{"formula": "Sc2Se2Te", "sg": "Immm", "xc": "GAM", "isotropic aggregate VS [km s⁻¹]": 2.325, "θD^el [K]": 251.0}
{"formula": "NbTa2Si2C5", "sg": "P3m1", "xc": "DFT-PBEsol", "density of states within about 0.2 eV of the Fermi energy [states/eV per atom]": 0.420}
{"formula": "CuSr2LiO4", "sg": "P4/mmm", "xc": "r²SCAN+D4", "mean atomic volume [Å3/atom]": 13.0}
{"formula": "ordered Mg0.5Zn1.5LaAl2", "sg": "P-4m2", "xc": "DFT-PBEsol", "density of states within about 0.2 eV of the Fermi energy [states/eV per atom]": 0.305, "Hill-averaged shear modulus GH [GPa]": 49.41, "polycrystalline Young's modulus (Hill) [GPa]": 120.7, "elastic stiffness constant C11 [GPa]": 129.4, "elastic stiffness constant C12 [GPa]": 32.43, "elastic stiffness constant C13 [GPa]": 52.58}
{"formula": "CaAu", "sg": "Cmcm", "xc": "DFT-r2SCAN", "density of states within about 0.2 eV of the Fermi energy [states/eV per atom]": 0.504}
{"formula": "PbO2", "sg": "I4_1/amd", "xc": "SevenNet-l3i5 (machine-learned potential)", "E − E(Pnnm) [meV atom⁻¹]": 55.03}
{"formula": "Ca4N2HI", "sg": "R-3m", "xc": "DFT-r2SCAN", "E_form [eV atom⁻¹]": -1.17}
{"formula": "HfRb2BrI5", "sg": "I4mm", "xc": "AM05", "remark": "doubtful", "orientationally averaged effective hole mass (harmonic average) [m_e]": 0.781}
{"formula": "C54 TiSi2", "sg": "Fddd", "case": "-1% biaxial strain in the (010) plane", "xc": "DFT-r2SCAN", "resistivity ρ at 300 K [μΩ cm]": 10.6, "experimental value": "unstrained TiSi2 (Fddd): resistivity 16.7 μΩ cm (bulk)"}
{"formula": "NiRhIrZr", "sg": "Pmmm", "xc": "SevenNet-l3i5 (machine-learned potential)", "bulk modulus [GPa]": 191}
{"formula": "AlNiRuTi", "sg": "P4mm", "xc": "DFT (LDA)", "E_form [eV atom⁻¹]": -0.67}
{"formula": "CuAgCd2Ga2Se6", "sg": "P1", "xc": "DFT-r2SCAN", "D_calc [g/cm3]": 5.561, "mean NN distance [Å]": 2.457, "unit-cell parameter a [Å]": 7.153, "lattice constant b [Å]": 7.162, "c-axis lattice parameter [Å]": 7.215, "mean interatomic distance between silver and its 4 nearest neighbouring atoms [Å]": 2.617}
{"formula": "TiAg2BaF8", "sg": "P2/m", "case": "at 8 GPa", "xc": "DFT (LDA)", "mean atomic volume [Å3/atom]": 12.7}
{"formula": "rhombohedral NbKO3", "case": "+1.5% uniaxial strain along [1-100], other dimensions held", "xc": "DSH", "theoretical band-gap energy [eV]": 4.72}
{"formula": "GaHgF4", "sg": "P-1", "xc": "r²SCAN+D3(BJ)", "mean atomic volume [Å3/atom]": 14.1}
{"formula": "CoBiS", "sg": "Pmn21", "case": "+0.75% biaxial strain in the (010) plane", "xc": "DFT-HSE06", "ΔE vs. the undeformed cell [meV atom⁻¹]": 1.350, "average of the two in-plane principal stresses (tension taken as positive) [GPa]": 1.576}